First-principles data

1. In₂CTe (No. 160), +2% (0001) biaxial strain: MACE-MPA-0 (machine-learned potential) energy relative to the unstrained cell 5.568 meV/atom, mean in-plane stress, positive in tension 1.717 GPa
2. ZnSnCTe (No. 24): GGA-PBE volume 22 Å³/atom